monoclinic Pb₂SiGeO₆ (Cm, no. 8) by LDA => formation energy -1.8 eV per atom
tetragonal NbZrCN(110) surface (P4/mmm, no. 123), 9.0-Å-thick slab by r2SCAN => density of states N(E) averaged over approximately E_F ± 0.2 eV 0.391 states/eV per atom